First-principles data

intermetallic BaNi2Cu3 (space group P6/mmm, hexagonal)
functional: r²SCAN
magnetic moment per atom: 0.00 μB per atom

intermetallic Ti3Sn (space group Pm-3m, cubic)
functional: r2SCAN+rVV10
magnetic moment per atom: 0.99 μB per atom